[HSE06+SOC] AgCuHgGeSe4 [I-4, #82]: conduction-band effective mass along the lightest axis = 0.062 mₑ, me* (heaviest direction) = 0.067 mₑ, electron effective mass for density of states calculations = 0.056 mₑ, effective conduction band density of states (300 K) = 3.4e+17 cm^-3, mh* = 0.67 mₑ, smallest eigenvalue of the hole effective mass tensor = 0.62 mₑ
[HSE06] NiTi2S4 [C2/m, #12]: conduction-band effective mass along the lightest axis = 0.62 mₑ, me* (heaviest direction) = 2.9 mₑ, electron effective mass for density of states calculations = 1.2 mₑ, effective conduction band density of states (300 K) = 3.4e+19 cm^-3, mh* = 0.94 mₑ, smallest eigenvalue of the hole effective mass tensor = 0.73 mₑ
[HSE06+SOC] Sb4SiTe7 [P-3m1, #164]: conduction-band effective mass along the lightest axis = 0.077 mₑ, me* (heaviest direction) = 1.4 mₑ, electron effective mass for density of states calculations = 0.14 mₑ, effective conduction band density of states (300 K) = 1.3e+18 cm^-3, mh* = 0.071 mₑ, smallest eigenvalue of the hole effective mass tensor = 0.050 mₑ
[HSE06+SOC] lautite (CuAsS) [Pnma]: conduction-band effective mass along the lightest axis = 0.14 mₑ, me* (heaviest direction) = 0.80 mₑ, electron effective mass for density of states calculations = 0.65 mₑ, effective conduction band density of states (300 K) = 1.3e+19 cm^-3, mh* = 0.42 mₑ, smallest eigenvalue of the hole effective mass tensor = 0.23 mₑ
[HSE06+SOC] BaCuAs [P63/mmc, #194]: conduction-band effective mass along the lightest axis = 0.36 mₑ, me* (heaviest direction) = 0.51 mₑ, electron effective mass for density of states calculations = 0.85 mₑ, effective conduction band density of states (300 K) = 2e+19 cm^-3, mh* = 0.21 mₑ, smallest eigenvalue of the hole effective mass tensor = 0.16 mₑ
[HSE06] CuMn2O4 [I41/amd]: conduction-band effective mass along the lightest axis = 0.91 mₑ, me* (heaviest direction) = 3.5 mₑ, electron effective mass for density of states calculations = 2.1 mₑ, effective conduction band density of states (300 K) = 7.5e+19 cm^-3, mh* = 0.93 mₑ, smallest eigenvalue of the hole effective mass tensor = 0.45 mₑ
[HSE06+SOC] ScInSe2 [R3m, #160]: conduction-band effective mass along the lightest axis = 0.30 mₑ, me* (heaviest direction) = 0.43 mₑ, electron effective mass for density of states calculations = 1.2 mₑ, effective conduction band density of states (300 K) = 3.3e+19 cm^-3, mh* = 0.22 mₑ, smallest eigenvalue of the hole effective mass tensor = 0.11 mₑ
[HSE06] BaYMn2O5 [P4/nmm, #129]: conduction-band effective mass along the lightest axis = 0.42 mₑ, me* (heaviest direction) = 31 mₑ, electron effective mass for density of states calculations = 1.3 mₑ, effective conduction band density of states (300 K) = 3.6e+19 cm^-3, mh* = 0.64 mₑ, smallest eigenvalue of the hole effective mass tensor = 0.42 mₑ